DFT results

crystal; space group; system; method; net Bader charge on As in the ground state [e]; Δq_Bader(As) relative to the pristine bulk [e]
zinc-blende gallium arsenide; F-43m; H_i-H_i complex, charge 0, atom: As with 4 Ga at 2.45 to 2.48 Å, 2.8 Å from the defect; DFT-r2SCAN; -0.66; 0.01